RPBE + transition-state theory with a kT/h prefactor gives an unsaturated Si bond (backing atoms Ge, Ge, O) in the vicinity of the boundary between HfO₂/SiO₂ and Si₀.₇₅Ge₀.₂₅(001) constrained to the Si in-plane lattice parameter (0.4 Å into the Si0.75Ge0.25 from interface 4, the lower (001) face of Si0.75Ge0.25 against SiO2, total charge 0, reaction: among the atoms of Si-H + HCl, a step that breaks Si-H, O-H and Hf-Cl and forms Si-Cl and H-H) (remark: one path at one site in one model; a more direct path may be much lower; not checked against measurements) a log10 of the forward rate constant (s⁻¹) from the ZPE-corrected barrier at 125 °C of -8.8 and a log10 of the forward rate constant (s⁻¹) from the ZPE-corrected barrier at 400 °C of 0.3.
r²SCAN+rVV10 predicts that a C atom (in a molecule with no bond to the surface; bonded to 3 F and C) of intact adsorbed CF3COOH on α-cristobalite SiO₂ (101) with silanol number αOH = 4.9 nm⁻² (single silanols) (surface concentration Γ = 0.61 nm⁻²) has a shortest C–F bond of 1.33 Å, a max. C-F bond distance of 1.34 Å, a bond length d(C-C) of 1.55 Å and a height z (z = 0 at the top heavy atom of the adsorbate-free surface) of 2.0 Å.
r²SCAN+rVV10 predicts that pseudomorphic nickel on a bare TiC (100) surface (1 ML) has a work function Φ of 3.90 eV, a shortest adlayer–C(substrate) interatomic distance, first adlayer of 1.81 Å, a Bader atomic charge averaged over the first layer of -0.09 e, an abs(μ_spin) per atom (Hirshfeld, top layer) of 0.43 μB and an εd − EF (top layer) of -1.38 eV.
DFT (r2SCAN) gives a Mo substitutional on C in zinc-blende silicon carbide (defect charge +2, Mo relaxes away from the ideal site) a distance r(Mo–Si) to the 3 nearest Si atoms adjacent to Mo or to its site before relaxation of 2.26 Å, a Mo–Si bond-stretching force constant k (3 closest Si among the neighbours of Mo and of its original site) of 17.8 eV/Å², a distance r(Mo–C) to the 3 nearest C atoms adjacent to Mo or to its site before relaxation of 2.36 Å, a Mo–C bond-stretching force constant k (3 closest C among the neighbours of Mo and of its original site) of 5.2 eV/Å², a Mo–Si distance (4th nearest Si among the neighbors of Mo and of its original site) of 2.70 Å and a stretching constant k(Mo–Si) for the 4th nearest Si among atoms neighboring Mo or its starting site of 3.8 eV/Å².
r²SCAN + Boltzmann transport with a constant mean free path gives CaInPd [Pnma] (relaxed using the r2SCAN functional, b the shortest axis and c the longest) (remark: not checked against measurements) an orbital contribution to the transverse MR ratio (3-axis avg., B·λ = 100 T·nm) of 3.3 %, an orbital contribution to the transverse MR ratio (3-axis avg., B·λ = 1000 T·nm) of 66 %, an orbital contribution to the longitudinal magnetoresistance at Bλ = 100 T nm, averaged over x, y and z of 1.7 % and an orbital contribution to the longitudinal magnetoresistance at Bλ = 1000 T nm, averaged over x, y and z of 26 %.
ωB97M-V/C-PCM//B3LYP-D4 with no outer waters gives the reaction of [In(H₂O)₆]³⁺ with C₂H₃N₃ in water to yield [In(C₂H₃N₃)(H₂O)₅]³⁺ and H₂O (ligand, in any protonation state: 1,2,3-triazole) (remark: the same calculation in ωB97M-V/SMD missed its lab check) a log stability constant (log₁₀ K) at 25 °C of 4.2.
CCSD(T)//ωB97X-D3(BJ) gives the gas-phase dissociative electron attachment e⁻ + SiH2Ph → SiHPh⁻ + H (remark: not checked against measurements) a minimum energy thermochemically required for the reaction at 0 K of 1.65 eV.
DFT-PBEsol gives monoclinic (P21/c) HfO2 with Ce on 6.25% of the cation sites (clamped to the polar phase's (001) plane at 0% biaxial strain, in its own lowest orientation, one quasi-random Hf30Ce2O64 cell) (remark: not checked against measurements) an energy above the polar Pca2_1 film of -38.9 meV per formula unit.